First-principles data

We ran r2SCAN+rVV10 on Cl2 Si1 (space group Pnma) and found that its effective mass of electrons is 0.44 m_e.

We ran r2SCAN+SOC on H7 Mg2 Na1 Ru1 (space group P6_3/mmc) and found that its valence-band spin splitting is 0.00 meV, its valence-band linear Rashba/Dresselhaus spin-splitting coefficient is 0.00 eV Å, its conduction band spin-splitting energy is 0.00 meV and its linear spin-splitting coefficient of the conduction band is 0.00 eV Å.